First-principles data

optB88-vdW//rev-vdW-DF2 gives the splitting of surface-bound BN into adsorbed boron and nitrogen atoms on Ru(0001) (remark: the same calculation in rev-vdW-DF2 missed its lab check) a transition-state energy relative to the adsorbed reactant of 1.08 eV.
optB88-vdW//rev-vdW-DF2 predicts that the reaction SiH2F* → SiHF* + H* on Mo(321) (remark: the same calculation in rev-vdW-DF2 missed its lab check) has a transition-state energy relative to the adsorbed reactant of 0.09 eV.